Computed values

We ran r2SCAN+rVV10 on tetrakis(ethylmethylamido)hafnium adsorbed on hydroxylated monoclinic ZrO2(-111), with 4.5 bridging OH per nm² (1.33 nm² cell) (remark: includes a rearrangement of the surface) and found that its shortest distance from the molecule's Hf to the surface's O is 2.17 Å, its shortest distance from the molecule's N to the surface's Zr is 2.43 Å, its shortest distance from the molecule's N to the surface's H is 2.37 Å, its maximum Hf-N bond elongation upon adsorption is 15 % and its sum of the Bader net atomic charges over the adsorbed molecule is 0.04 e.

When the reaction O-[C3H9Si]* + MoOF4 → O-MoOF3* + [C3H9Si]F at a full inhibitor layer of (dimethylamino)trimethylsilane (bound by SiMe3(NMe2) + H* → SiC3H9* + C2H7N; 2.8 per nm²) on amorphous SiO2 with 4.1 OH per nm² (1.45 nm² cell) is calculated with r2SCAN+rVV10 (remark: an unconfirmed saddle; one patch of a glass that a learned potential made; the slab has a lower form), the interatomic distance between the reacting silicon and fluorine atoms at the transition state is 1.94 Å, the interatomic distance between the reacting molybdenum and oxygen atoms at the transition state is 2.00 Å, the interatomic distance between the reacting silicon and oxygen atoms at the transition state is 2.14 Å and the interatomic distance between the reacting molybdenum and fluorine atoms at the transition state is 2.06 Å.

We ran DFT-LDA on wurtzite Al₀.₇₅Sc₀.₂₅N:Mg (6.25% of cation sites) with compensating N vacancies (2.08% of N sites) (stress-free, one quasi-random Al33Sc12Mg3N47 cell) and found that its static dielectric tensor component ε_11 = ε_22 at constant strain (3 ∥ c) is 9.59 and its clamped static relative permittivity along the c axis is 13.59.

We ran PBEsol ΔSCF on r2SCAN+rVV10 geometries on a surface O atom (bonded to H and 2 Al, and to Hf of the adsorbate; donating 2 H bonds to O; level with the adsorbate-free surface's top heavy atom; O-Al 1.85 to 2.06 Å, O-adsorbate Hf 2.30 Å) beside the adsorbed product of the step O-HfCl3* + H2O → O-HfCl2(OH)* + HCl (earlier: HfCl4 binds at O-H and loses Cl as HCl) on hydroxylated α-Al₂O₃ (0001) facet with bridge-bonded OH at a surface concentration of 15.3/nm² (coverage 0.73 per nm²) (remark: its lab check passed, but had no case like this; the product may have lower forms) and found that its BE(O 1s) relative to E_vac of the surface prior to adsorption (single-line experimental calibration) is 535.89 eV and its XPS chemical shift of O 1s from the substrate component is 1.55 eV.

When Mn on the Ni site at the (110) twin boundary in MnP-type NiSi (2.94 solute atoms per nm²) is calculated with PBEsol + Landauer transport (remark: the same calculation in r2SCAN missed its lab check on pure metals' clean boundaries; the functionals differ widely on the added resistance; what a magnetic solute adds depends strongly on the functional; the functionals differ on the solute's moment; may not be converged), the RA of the spin-up channel alone is 3.15 fΩ m² and the spin-down resistance-area product is 3.25 fΩ m².

We ran optB88-vdW//rev-vdW-DF2 on the surface reaction SiBrCl(a) → SiCl(a) + Br(a) on the Si termination of HfSi(210) (unit cell axes b < c < a) (remark: the same calculation in rev-vdW-DF2 missed its lab check) and found that its activation energy (E_a) relative to the adsorbed reactant state is 0.06 eV.

When a Mo atom occupying an Y lattice site (Mo_Y) in YAG (Y₃Al₅O₁₂) (space group Ia3̄d, cubic) is calculated with DD-RSH-CAM (remark: less sure for a partly filled d or f shell; the host's gap may be too wide), the (0/-1) CTL above the VBM is 6.21 eV and the (0/-1) CTL below the CBM is 1.88 eV.

We ran harmonic transition-state theory on rev-vdW-DF2 on CH₃C(C)NCCHN* → CH₃C(C)NC* + HCN* on Al/Co-terminated CoAl(110) (remark: this method missed its lab check on barriers; the program warned about an electronic state) and found that its log10 of the reverse reaction rate per site in s⁻¹ at unit coverages and 300 °C is -2.4.

We ran HSE on BaTiSe3 (space group P63/mmc) (r2SCAN structure) (remark: without dispersion, so weakly bound layers or chains may lie too far apart; its Fermi surface is small, so slight doping could change this greatly; this method found a gap on its coarse mesh, which may be false) and found that its ballistic conductance per unit area across the (0001) plane is 0.0208 ×10¹⁵ S/m², its ballistic conductance per unit area across the (101̄0) plane is 0.0183 ×10¹⁵ S/m², its ballistic conductance per unit area across the (112̄0) plane is 0.0186 ×10¹⁵ S/m² and its ballistic conductance per unit area across the (101̄1) plane is 0.0191 ×10¹⁵ S/m².

When gaseous SbHBr2 (name: dibromohydridoantimony) is calculated with ωB97M-V without VV10//ωB97X-D3(BJ) (remark: not checked against measurements), the mean static electronic polarisability is 13.0 Å^3.

We ran LAK on r2SCAN geometries on an O atom (bonded to 3 In and 1 Zn; 3.42 Å from the defect) at interstitial H (charge +1; as a hydroxyl; nearest metals In at 2.5 Å, Zn at 2.6 Å, In at 2.8 Å, In at 2.8 Å and Zn at 2.8 Å) in non-crystalline In–Ga–Zn oxide with [In]:[Ga]:[Zn] = 3:1:1 (remark: such values missed their lab check; a learned potential made the glass; includes a lasting rearrangement of the glass) and found that its ¹⁷O QCC (C_Q) is 1.79 MHz.

We ran r²SCAN on N on O's site in amorphous InGaZnO4 of low density (5.24 g/cm³) (charge 0, with N bonded to Ga at 1.87 Å, Ga at 1.92 Å, Zn at 1.98 Å) (remark: a learned potential made the glass) and found that its Bader partial charge on that nitrogen is -1.15 e.

When interstitial O in a TiN(001)/a-Al₂O₃/TiN(001) stack (1.9 Å from the electrode's outer plane at interface 1, 8.6×10¹³ per cm²) is calculated with r²SCAN (remark: one site in one model; the defect moves or rebonds away from this site; includes a wider rearrangement of the stack; not checked against measurements), the E_form (E_F = electrode Fermi level, μ referenced to molecular O₂) is -5.20 eV.

When a stack of MoS2, MoS2 and WS2 (bottom to top) in AbA CaC BcB stacking (sites lettered from the bottom, anions in capitals, strained to a common lattice) is calculated with r2SCAN+rVV10 (remark: not checked against measurements), the van der Waals gap between the facing atomic planes of layers 1 and 2 from the bottom is 3.103 Å and the van der Waals gap between the facing atomic planes of layers 2 and 3 from the bottom is 3.117 Å.

We ran r²SCAN on In on Si's site at the C core of the basal 90° Shockley partial in SiC (space group P6₃mc, hexagonal) (4H polytype, Burgers vector 1/3⟨1-100⟩, line along ⟨11-20⟩, glide plane (0001), core structure: glide set, with the double-period reconstruction, one defect per 12.3 Å of line) (remark: this method missed its lab check in Si) and found that its dislocation binding energy of the defect with charge -1, positive if attractive is 1.17 eV and its dislocation binding energy of the defect with charge 0, positive if attractive is 1.33 eV.

We ran rev-vdW-DF2 on atomic O adsorbed on Ru(0001) precovered with 1.9 chd per nm² (1.59 nm² cell, chd: 1,3-cyclohexadiene) and found that its net atoms-in-molecules (AIM) charge of the adsorbate is -0.89 e, its work function shift upon adsorption is 0.14 eV and its harmonic ν_max of the adsorbate is 459 cm^-1.